Calculated properties

KSbSe2 (P2/c), -4.5% biaxial strain in the (100) plane, other dimensions held by PBE → energy difference ΔE with respect to the unstrained lattice 18.05 meV/atom, mean biaxial stress (tension positive) -2.041 GPa
LaPt3B (P6/mmm), -1.6% biaxial strain in the (0001) plane by PBE (remark: doubtful) → energy difference ΔE with respect to the unstrained lattice 6.137 meV/atom